Computed values

At the DFT-r2SCAN level, Cu3Ge (Cmcm) shows a mass per unit volume of 8.83 g/cc, an energy relative to competing phases of 17 meV per atom, a cohesive energy of 3.87 eV/atom and a total density of states (TDOS) at EF of 0.26 per eV per atom.

According to r²SCAN+rVV10, rhombohedral Nb9Sn4C6 (R-3m, No. 166) has a magnetic moment of 0.00 μB/atom.